DFT results

## Zr2TaGe6 [C222]
DFT (r2SCAN) results
Ta–neighbour distance averaged over the 10 closest atoms: 2.849 Å

## Ta$_3$NbSi$_3$ [Cmcm]
DFT (r2SCAN) results
Ta–neighbour distance averaged over the 10 closest atoms: 2.780 Å